First-principles data

According to rVV10, Nb2PtS4Se2 (P3m1) has an elastic stiffness c33 of 46.14 GPa, an elastic stiffness c44 of 14.42 GPa and a VRH Poisson's ratio of 0.256. According to PBEsol, GaAl3Sb4 (I-42m) has an elastic stiffness c33 of 80.56 GPa, an elastic stiffness c44 of 37.33 GPa, a VRH Poisson's ratio of 0.268, a Vickers hardness HV from an empirical formula of 4.424 GPa, a longitudinal sound velocity vl (polycrystalline) of 4.511 km s⁻¹ and a transverse sound velocity vt of the polycrystalline aggregate of 2.541 km s⁻¹. At the PBEsol level, SrGaSi (I41md) shows an elastic stiffness c33 of 148.3 GPa, an elastic stiffness c44 of 46.10 GPa, a direction-averaged Drude plasma frequency of 4.164 eV, a Drude plasma frequency for light polarized in the basal plane of 4.241 eV, a bare c-axis plasma frequency ωp,c of 4.005 eV and a ρ0λ averaged over transport directions of 17.54 10⁻¹⁶ Ω m². According to HSE12, Y3Sc2InN6 (yttrium scandium indium nitride) (P4/mmm) has an elastic stiffness c33 of 353.4 GPa, an elastic stiffness c44 of 144.1 GPa, a VRH Poisson's ratio of 0.208, a longitudinal sound velocity vl (polycrystalline) of 7.948 km s⁻¹, a transverse sound velocity vt of the polycrystalline aggregate of 4.824 km s⁻¹ and a Debye temperature (elastic) of 672.1 K. According to PBEsol, Hf2CP (P6_3/mmc) has an elastic stiffness c33 of 379.2 GPa, an elastic stiffness c44 of 172.3 GPa, a VRH Poisson's ratio of 0.223, a longitudinal sound velocity vl (polycrystalline) of 5.747 km s⁻¹, a transverse sound velocity vt of the polycrystalline aggregate of 3.432 km s⁻¹ and a Debye temperature (elastic) of 460.6 K. At the PBEsol level, LaZrCo2Sn2 (P-3m1) shows an elastic stiffness c33 of 128.5 GPa, an elastic stiffness c44 of 61.98 GPa, a VRH Poisson's ratio of 0.260, a longitudinal sound velocity vl (polycrystalline) of 4.715 km s⁻¹, a transverse sound velocity vt of the polycrystalline aggregate of 2.687 km s⁻¹ and a Debye temperature (elastic) of 325.1 K. According to PBEsol, intermetallic Sc2Cu3Zn (P-3m1) has an elastic stiffness c33 of 182.1 GPa, an elastic stiffness c44 of 28.81 GPa, a direction-averaged Drude plasma frequency of 4.720 eV, a Drude plasma frequency for light polarized in the basal plane of 4.330 eV, a bare c-axis plasma frequency ωp,c of 5.418 eV and a ρ0λ averaged over transport directions of 9.805 10⁻¹⁶ Ω m². At the HSE06 level, LaPdSi (lanthanum palladium silicide) (I4_1md) shows an elastic stiffness c33 of 161.7 GPa, an elastic stiffness c44 of 27.39 GPa, a VRH Poisson's ratio of 0.359, a longitudinal sound velocity vl (polycrystalline) of 4.531 km s⁻¹, a transverse sound velocity vt of the polycrystalline aggregate of 2.124 km s⁻¹ and a Debye temperature (elastic) of 252.9 K. According to PBEsol, Ga2Al4N5P (P3m1) has an elastic stiffness c33 of 311.2 GPa, an elastic stiffness c44 of 72.36 GPa, a VRH Poisson's ratio of 0.286, a Vickers hardness HV from an empirical formula of 12.26 GPa, a longitudinal sound velocity vl (polycrystalline) of 8.230 km s⁻¹ and a transverse sound velocity vt of the polycrystalline aggregate of 4.504 km s⁻¹. According to PBEsol, intermetallic BaAgGa3 (I-4m2) has an elastic stiffness c33 of 86.21 GPa, an elastic stiffness c44 of 36.31 GPa, a VRH Poisson's ratio of 0.279, a longitudinal sound velocity vl (polycrystalline) of 3.746 km s⁻¹, a transverse sound velocity vt of the polycrystalline aggregate of 2.074 km s⁻¹ and a Debye temperature (elastic) of 245.3 K. According to LDA, Sn4PbSi3 (tin lead silicide) (R3m) has an elastic stiffness c33 of 114.1 GPa, an elastic stiffness c44 of 29.26 GPa, a VRH Poisson's ratio of 0.258, a longitudinal sound velocity vl (polycrystalline) of 4.116 km s⁻¹, a transverse sound velocity vt of the polycrystalline aggregate of 2.349 km s⁻¹ and a Debye temperature (elastic) of 256.0 K. According to PBEsol, TiNb2CN2 (I4mm) has an elastic stiffness c33 of 649.9 GPa, an elastic stiffness c44 of 144.4 GPa, a direction-averaged Drude plasma frequency of 7.205 eV, a Drude plasma frequency for light polarized in the basal plane of 8.476 eV, a bare c-axis plasma frequency ωp,c of 3.470 eV and a ρ0λ averaged over transport directions of 7.226 10⁻¹⁶ Ω m². At the HSE06 level, BaPb2MgO (barium lead magnesium oxide) (P4/mmm) shows an elastic stiffness c33 of 125.0 GPa, an elastic stiffness c44 of 15.17 GPa, a VRH Poisson's ratio of 0.277, a longitudinal sound velocity vl (polycrystalline) of 3.246 km s⁻¹, a transverse sound velocity vt of the polycrystalline aggregate of 1.802 km s⁻¹ and a Debye temperature (elastic) of 198.7 K. At the PBEsol level, intermetallic Ni3AuSn2 (P-3m1) shows an elastic stiffness c33 of 238.1 GPa, an elastic stiffness c44 of 30.39 GPa, a direction-averaged Drude plasma frequency of 5.644 eV, a Drude plasma frequency for light polarized in the basal plane of 6.048 eV, a bare c-axis plasma frequency ωp,c of 4.734 eV and a ρ0λ averaged over transport directions of 10.54 10⁻¹⁶ Ω m². At the HSE06 level, Ca2HgNBi (P4/mmm) shows an elastic stiffness c33 of 97.93 GPa, an elastic stiffness c44 of 41.82 GPa, a VRH Poisson's ratio of 0.278, a longitudinal sound velocity vl (polycrystalline) of 3.758 km s⁻¹, a transverse sound velocity vt of the polycrystalline aggregate of 2.083 km s⁻¹ and a Debye temperature (elastic) of 245.3 K. At the r²SCAN+rVV10 level, Ti3STe5 (P3m1) shows an elastic stiffness c33 of 33.81 GPa, an elastic stiffness c44 of 12.65 GPa and a VRH Poisson's ratio of 0.230. At the PBEsol level, BaNiRhGe2 (barium nickel rhodium germanide) (I-4m2) shows an elastic stiffness c33 of 70.72 GPa, an elastic stiffness c44 of 46.67 GPa, a direction-averaged Drude plasma frequency of 3.487 eV, a Drude plasma frequency for light polarized in the basal plane of 3.766 eV, a bare c-axis plasma frequency ωp,c of 2.850 eV and a ρ0λ averaged over transport directions of 16.16 10⁻¹⁶ Ω m². According to rev-vdW-DF2, Sn2SSe2Te (P3m1) has an elastic stiffness c33 of 33.92 GPa, an elastic stiffness c44 of 12.22 GPa and a VRH Poisson's ratio of 0.308. According to PBEsol, intermetallic Ba4Zn (I4/m) has an elastic stiffness c33 of 29.34 GPa, an elastic stiffness c44 of 9.22 GPa, a VRH Poisson's ratio of 0.234, a longitudinal sound velocity vl (polycrystalline) of 2.253 km s⁻¹, a transverse sound velocity vt of the polycrystalline aggregate of 1.327 km s⁻¹ and a Debye temperature (elastic) of 122.1 K. At the HSE06 level, PbNb2GaSb2 (lead niobium gallium antimonide) (P-4m2) shows an elastic stiffness c33 of 278.4 GPa, an elastic stiffness c44 of 75.63 GPa, a VRH Poisson's ratio of 0.227, a longitudinal sound velocity vl (polycrystalline) of 4.968 km s⁻¹, a transverse sound velocity vt of the polycrystalline aggregate of 2.953 km s⁻¹ and a Debye temperature (elastic) of 355.1 K. According to vdW-DF2, Sr2AuO2Cl (R-3m) has an elastic stiffness c33 of 78.94 GPa, an elastic stiffness c44 of 12.71 GPa, a VRH Poisson's ratio of 0.348, a longitudinal sound velocity vl (polycrystalline) of 3.756 km s⁻¹, a transverse sound velocity vt of the polycrystalline aggregate of 1.816 km s⁻¹ and a Debye temperature (elastic) of 211.5 K. At the PBEsol level, TaWTiC3 (R3) shows an elastic stiffness c33 of 743.2 GPa, an elastic stiffness c44 of 86.76 GPa, a direction-averaged Drude plasma frequency of 4.454 eV, a Drude plasma frequency for light polarized in the basal plane of 4.666 eV, a bare c-axis plasma frequency ωp,c of 3.995 eV and a ρ0λ averaged over transport directions of 7.726 10⁻¹⁶ Ω m². At the PBEsol level, TaV2C2 (tantalum vanadium carbide) (R-3m) shows an elastic stiffness c33 of 445.2 GPa, an elastic stiffness c44 of 103.9 GPa, a VRH Poisson's ratio of 0.267, a longitudinal sound velocity vl (polycrystalline) of 6.871 km s⁻¹, a transverse sound velocity vt of the polycrystalline aggregate of 3.876 km s⁻¹ and a Debye temperature (elastic) of 579.3 K. At the HSE06 level, HgHfF6 (mercury hafnium fluoride) (R-3) shows an elastic stiffness c33 of 28.09 GPa, an elastic stiffness c44 of 17.78 GPa, a VRH Poisson's ratio of 0.169, a longitudinal sound velocity vl (polycrystalline) of 2.307 km s⁻¹, a transverse sound velocity vt of the polycrystalline aggregate of 1.456 km s⁻¹ and a Debye temperature (elastic) of 176.2 K.